1. Zr6CuGa in Pm-3: GGA-PBEsol Poisson's ratio (Hill average) 0.284, longitudinal speed of sound in a polycrystal 5.072 km/s, transverse speed of sound in a polycrystal 2.784 km/s, elastic Debye temperature 342.6 K